Calculated properties

[rSCAN] Cs3RbSe6 in Cm (remark: doubtful: it includes the strain energy of another functional's geometry): energy of mixing from Rb2Se3 and Cs2Se3 in the Cmc21 structure = 7.582 meV/atom